Computed values

Within DFT-r2SCAN, a neutral missing Mg atom in trigonal intermetallic MgLaPt in P31m (27-atom cell, from the pure elements) is found to have a ΔE_f of 1.24 eV.

Within PET-OMAD-S (machine-learned potential), a neutral S-on-Se antisite in LiTlSSe in I212121 (32-atom cell, from the pure elements) is found to have a ΔE_f of -0.09 eV.